rhombohedral Ni₃Co₃Te₈ (space group R3̄m) by DFT (r2SCAN) -> DOS at E_F with SOC 0.42 per eV per atom
orthorhombic Ba₂BiSb (space group Amm2) by r²SCAN+rVV10 -> DOS at E_F with SOC 0.31 per eV per atom